Calculated properties

## amorphous HfO2 film surface with an areal OH density of 6.7/nm², reaction C6H15OSi* + H2O → C6H16OSi + OH* at a full inhibitor layer of butyl(dimethylamino)dimethylsilane (bound by SiMe2(nBu)(NMe2) + H* → SiC6H15* + C2H7N; 2.5 per nm²), 1.19 nm² cell
ωB97M-V//r²SCAN+rVV10 results
remark: r2SCAN+rVV10 missed its lab check on layers' densities and losses; one patch of a glass that a learned potential made; other bonds change too
E(adsorbed products) − E(separated reactants): -0.46 eV
reaction energy including product desorption, relative to the separated reactants: 0.87 eV
desorption energy of the gaseous by-product: 1.33 eV

## clean TiN(100), reaction Mo(cht)(CO)3 → Mo(cht)(CO)2* + CO* (Mo(cht)(CO)3 = tricarbonyl(cycloheptatriene)molybdenum) at a full inhibitor layer of 3-hexyne (bound by hexyne → C6H9* + ½ H2; 2.8 per nm²), 1.78 nm² cell
r²SCAN+rVV10 results
remark: not checked against measurements
E(adsorbed products) − E(separated reactants): 0.84 eV

## amorphous SiO2 film surface with an areal OH density of 4.1/nm², reaction O-H* + MoO2Cl2 → O-MoO2Cl* + HCl at a full inhibitor layer of (dimethylamino)dimethyl(3,3,3-trifluoropropyl)silane (bound by SiMe2(C2H4CF3)(NMe2) + H* → SiC5H10F3* + C2H7N; 2.1 per nm²), 1.45 nm² cell
HSE06-D3(BJ)//r²SCAN+rVV10 results
remark: not checked against measurements; one patch of a glass that a learned potential made; the slab has a lower form
E(adsorbed products) − E(separated reactants): 0.15 eV
reaction energy including product desorption, relative to the separated reactants: 0.43 eV

## 0.50 ML O/W(110) in the (2×1) phase (3-fold hollow sites), reaction [C4H9S]* + MoCl5 → Cl* + [C4H9S]MoCl4 at a full inhibitor layer of butanethiol (bound by BuSH → C4H9S* + ½ H2; 5.3 per nm²), 1.70 nm² cell
rev-vdW-DF2//r²SCAN+rVV10 results
remark: not checked against measurements
E(adsorbed products) − E(separated reactants): -1.19 eV
reaction energy including product desorption, relative to the separated reactants: 0.04 eV

## bare Cu(111) surface, reaction [C6H5FN]* + HfCl4 → Cl* + [C6H5FN]HfCl3 at a full inhibitor layer of FC6H4NH2 (bound by FC6H4NH2 → C6H5NF* + ½ H2; 5.4 per nm²), 1.48 nm² cell
optB88-vdW//r²SCAN+rVV10 results
remark: not checked against measurements; a surface atom is drawn up, over an unknown barrier
reaction energy including product desorption, relative to the separated reactants: 1.81 eV

## bare Ru(0001), reaction C4H11O3Si* + H2 → Si(nBu)(OH)3 + H* at a full inhibitor layer of butyltrihydroxysilane (bound by Si(nBu)(OH)3 → SiC4H11O3* + ½ H2; 5.1 per nm²), 1.57 nm² cell
RPBE//r²SCAN+rVV10 results
remark: r2SCAN+rVV10 missed its lab check on layers' densities and losses; other bonds change too
E(adsorbed products) − E(separated reactants): 0.65 eV
reaction energy including product desorption, relative to the separated reactants: -1.86 eV
desorption energy of the gaseous by-product: -2.51 eV